Calculated properties

formula & space group & theory & volume [Å^3/atom] \\
\hline
Cu2Co2Te5Se & Pmmn & r2SCAN & 22.4 \\